Calculated properties

r2SCAN run on NaCaCl₃ [R3c, rhombohedral] finished: hole effective mass (harmonic mean over directions) = 1.433 mₑ